DFT results

With r2SCAN+D3(BJ), we obtain for a tellurium-for-sulfur substitution (site 4 of 4) in ordered In0.75Ga0.25S (space group Pm, No. 6) (1 of 16 replaced) (remark: doubtful: it includes the strain energy of another functional's geometry) an energy of substitution of 1.16 eV.